{"formula": "BaAgGa", "sg": "P213", "xc": "DFT (r2SCAN)", "enthalpy of formation [eV/atom]": -0.39}
{"formula": "YMg2Au4Ga", "sg": "R-3m", "xc": "DFT (r2SCAN)", "Y-site Vzz [×10²¹ V/m²]": -1.02, "asymmetry parameter η of the Y EFG tensor": 0.00, "Mg-site Vzz [×10²¹ V/m²]": 1.30, "asymmetry parameter η of the Mg EFG tensor": 0.00, "Mg NQCC (absolute value) [MHz]": 6.26, "highest ν_NQR(Mg) [MHz]": 1.88}
{"formula": "Zr2Ag2GeSiAs2", "sg": "P-4m2", "xc": "DFT (r2SCAN)", "avg. Im ε_inter for λ from 800 to 2500 nm": 23}
{"formula": "2D layered perovskite Cs3Sb2I9", "xc": "r2SCAN+rVV10", "occupation n_5p per Cs atom": 6.0, "occupied Cs 5p band center relative to the valence band maximum [eV]": -7.98, "occupation n_5s per Sb atom": 1.9, "occupied Sb 5s band center relative to the valence band maximum [eV]": -8.41, "occupation n_5p per Sb atom": 2.5, "occupation n_5p per I atom": 5.4}
{"formula": "Mg2Al3MoS8", "sg": "R-3m", "xc": "DFT (r2SCAN)", "ab-plane effective electron mass [m₀]": 0.74, "effective electron mass in the c direction [m₀]": 27}
{"formula": "Cs3KI4", "sg": "Cmmm", "xc": "r2SCAN+rVV10", "nearest-neighbour K–I distance [angstrom]": 3.62, "nearest-neighbour Cs–I distance [angstrom]": 3.76}
{"formula": "SrAg4P2", "sg": "R-3m", "xc": "DFT (r2SCAN)", "C11 [GPa]": 131, "C12 [GPa]": 66.3, "C13 [GPa]": 41.9, "C33 [GPa]": 102, "C44 [GPa]": 22.0, "C14 [GPa]": 16.6}
{"formula": "RbHB2P2O9", "sg": "P2_1/c", "xc": "DFT (r2SCAN)", "nearest-neighbour H–O distance [angstrom]": 1.06, "nearest-neighbour B–O distance [angstrom]": 1.41, "nearest-neighbour P–O distance [angstrom]": 1.49, "nearest-neighbour Rb–O distance [angstrom]": 3.02}